## TiPd₁₄Sn (#123), neutral Ti_{Pd} (site 3 of 5), 32-atom supercell
HISS results
density of states within about 0.4 eV of the Fermi level: 0.425 states/eV per atom

## Ge9Si5 (Cm), neutral Si interstitial, 42-atom cell
r²SCAN results
remark: doubtful: the result may have an error that comes from the set-up or the analysis
largest shift of a host atom: 2.400 Å

## TlSbTeO₆ (#149)
r²SCAN results
volume: 16.7 Å³ per atom

## In₇Te₁₀ (#155), Cu_{Te} (site 4 of 5), 1 out of 20
PET-OMat-S (machine-learned potential) results
substitution energy: 2.60 eV